Simulation summary

| formula | case | functional | remark | result |
|---|---|---|---|---|
| clean β-Si3N4(0001) slab | surface Si atom (bonded to 3 N, and to O of the adsorbate; 0.3 Å below the adsorbate-free surface's top heavy atom; Si-N 1.62 to 1.78 Å, Si-adsorbate O 1.69 Å; one of 2 alike) beside reacted dicobalt hexacarbonyl tert-butylacetylene (split into C12H9Co2O6 (on N and Si) and H (on N)), areal coverage of 0.67 per square nanometer | r2SCAN ΔSCF on r2SCAN+rVV10 geometries | its lab check passed, but had no case like this; the surface is metastable, as it has a lower form; other products may be lower | core-level Si 2p3/2 binding energy (from the vacuum level of the adsorbate-free surface, calibrated to one measured line) 106.61 eV; core-level Si 2p3/2 binding-energy shift (relative to the substrate's own line) -0.20 eV; initial-state part of the Si 2p3/2 shift (relative to the substrate's own line) -0.28 eV; final-state (screening) part of the Si 2p3/2 shift (relative to the substrate's own line) 0.08 eV |
| elementary step *HCOOH → *CHOH + *O on Rh(211) in the presence of 1.7 adsorbed MeCp per nm² | periodic surface cell of 1.78 square nanometres | RPBE//rev-vdW-DF2 | the layer has a lower arrangement that the search missed | activation barrier from the adsorbed reactant 1.05 eV; reverse activation barrier from the separately adsorbed products 1.14 eV |
| amorphous gallium zinc oxide with an atomic Ga:Zn ratio of 1:5 | O atom (bonded to 1 Ga and 3 Zn; 3.40 Å from the defect) at an O vacancy (charge 0; the missing O was bonded to 4 Zn; nearest metals Zn at 1.6 Å, Zn at 1.7 Å, Zn at 1.9 Å, Zn at 2.4 Å and Zn at 3.1 Å) | r2SCAN | such values missed their lab check; a learned potential made the glass | quadrupole coupling C_Q of ¹⁷O 4.99 MHz; field-gradient asymmetry η 0.43 |
| layered hexagonal phase of GaN containing strontium at 12.5% and tin at 12.5% of the cation sites, constrained to stay flat | zero pressure, one Ga36Sr6Sn6N48 SQS | r2SCAN | the same calculation in HSE06 missed its lab check | theoretical band gap (counting any defect levels) 0.7 eV |
| reaction of Si(NH2)F2-N(SiH3)2 (cluster model of silicon nitride) with HO2⁻ in water that cleaves the Si-N bond of the cluster while leaving the O-O bond of HO2⁻ intact | associative pathway, 3 additional explicit waters, etchant concentration 1 mol/L | ωB97M-V/SMD//B3LYP-D4 | this method missed its lab check; probably overstates the barrier, as another protonated group would leave first; ωB97M-V's Si-N barriers are far below those from measured etch rates | gas-phase electronic part of the Gibbs energy barrier at 25 °C 107.3 kJ/mol; continuum solvation part of the Gibbs energy barrier at 25 °C -45.4 kJ/mol; zero-point part of the Gibbs energy barrier at 25 °C -5.7 kJ/mol; thermal enthalpy part of the Gibbs energy barrier at 25 °C 0.3 kJ/mol; entropic (-TΔS) part of the Gibbs energy barrier at 25 °C -4.0 kJ/mol |
| amorphous GeSe2 | reaction Ge-Se + NH3 → Ge-NH2 + H-Se of one molecule with one Ge-Se bond, at one 2.35 Å bond picked as typical, with the attacked Ge bonded to 4 Se, and the leaving Se to 2 Ge at an angle of 107° to the bond | PBE0-D3(BJ) on r2SCAN+rVV10 geometries | a learned potential made the glass; the highest of 2 saddles | theoretical gap of the cell at Γ (at the transition state) 2.19 eV |
| diamond-cubic Ge | mercury on a lattice site (HgGe), at the measured lattice, charge -1, spin 1/2, about Cs symmetry, nucleus: Ge with 4 Ge at 2.44 to 2.45 Å, 3.94 Å from the atom with the most spin | HSE06 | probably depends on the cell's size; sensitive to the k-mesh | net spin on the atom (in its Voronoi cell) 0.025 electrons; net s spin on the atom (in its PAW sphere) 0.002 electrons; net p spin on the atom (in its PAW sphere) 0.014 electrons; net d spin on the atom (in its PAW sphere) 0.001 electrons |
| bare (110)-oriented Mo | band of the bend of NH bonded to C and two Mo (mixed with the bend of CH bonded to two C and two Mo; the highest in wavenumber of 3 such; one mode per cell) at the reacting site after the step aniline → NHPh* + H* (aniline dissociates at a bond to H), slab model with a cell area of 1.1 nm² | PBEsol | not checked against measurements; the product may have lower forms | infrared intensity (per cell, field normal to the surface) 2.1 km/mol |
| amorphous 3:1:1 indium-gallium-zinc oxide | O atom (of a hydroxyl; neighbours In at 2.21 Å (which has 6 O), In at 2.23 Å (6 O), In at 2.29 Å (6 O); H at 0.972 Å; 0.97 Å from the defect) at interstitial H (charge +1; as a hydroxyl; nearest metals In at 2.6 Å, In at 2.6 Å, In at 2.6 Å, Ga at 2.7 Å and In at 2.8 Å) | r2SCAN with half a core hole | such values missed their lab check; a learned potential made the glass; includes a lasting rearrangement of the glass | shift of the onset of the O K-edge absorption (relative to the same atom without the defect) 2.09 eV; shift of the centroid of the O K-edge absorption (relative to the same atom without the defect) 1.12 eV |
| clean β-Ga2O3(010) slab | Cl atom (bonded to 2 Ga of the surface) of reacted ZrCl4 (split into Cl3Zr (on Ga and O) and Cl (on Ga)), areal coverage of 0.73 per square nanometer | r2SCAN on r2SCAN+rVV10 geometries | the surface is metastable, as it has a lower form; other products may be lower | Bader charge of Cl (ground state) -0.52 e; Bader charge of Cl (with the core hole, counting its charge) 0.10 e; adsorbate's gain of Bader electrons with the core hole (which overstates the charge transfer) 0.30 |
| the reaction Ir(CH2CHCH2)3(g) → Ir(s) + CH2CCH2(g) + 3 C2H2(g) + 5/2 H2(g) | - | ωB97M(2) with measured sublimation enthalpies | the same calculation in ωB97M-V missed its lab check | reaction enthalpy at 298 K 7.52 eV |
| adsorbate-free Cu (111) facet | C atom (bonded to 2 H, N and C; one of 4 alike) of intact adsorbed Zr(NEtMe)4, areal coverage of 0.67 per square nanometer | r2SCAN ΔSCF on r2SCAN+rVV10 geometries | its lab check passed, but had no case like this | core-level C 1s binding energy (from the Fermi level, calibrated to one measured line) 285.58 eV |